formula  space group  case  theory  remark  surface energy [J/m2]
tetragonal Y₃ScAg₂(110) surface  P4/mmm  10.0 Å thin film  hybrid DFT (HSE06)  doubtful: it includes the strain energy of another functional's geometry  0.98
tetragonal Hf₂TiNbN₄(100) surface  I4̄m2  11.0 Å thin film  DFT-PBEsol  -  1.52
hexagonal MgCu₃Ga₂(101̄0) surface  P6₃/mmc  7.2 Å thin film  r²SCAN+rVV10  doubtful: it includes the strain energy of another functional's geometry  1.57
cubic V₄SbSe₈(001) surface  F4̄3m  15.3 Å thin film  DFT-PBEsol  -  0.27
monoclinic NbW₄Mo(100) surface  C2/m  11.7 Å thin film  DFT-PBEsol  -  3.74
tetragonal VHfTaC₃(110) surface  I4mm  8.8 Å thin film  SevenNet-l3i5 (machine-learned potential)  -  1.64
orthorhombic CaNi₂P₄(010) surface  Fddd  4.6 Å thin film  DFT-PBEsol  -  1.07
ZrCuSn  P63mc  (11-20) surface, 8.8 Å film  SOGGA  doubtful: it includes the strain energy of another functional's geometry  1.70